DFT (r2SCAN) gives FeRuAl$_2$ (#139) a mean atomic volume of 13 Å³/atom. DFT (r2SCAN) predicts that Pa8Ni6In (R-3) has a modulus of elasticity of 88 GPa. r2SCAN+U gives Li$_2$NiCoO$_4$ (#10) a crystallographic density D$_x$ of 4.97 g cm⁻³, an energy relative to competing phases of 10 meV per atom and a density of states at the Fermi level of 0.03 per eV per atom. DFT (r2SCAN) gives Ba$_2$MnTcO$_6$ (#186) a mean atomic volume of 13 Å³/atom.